First-principles data

- Ni5Au (space group P4/mmm): MACE-MPA-0 (machine-learned potential) volume 12.3 Å^3/atom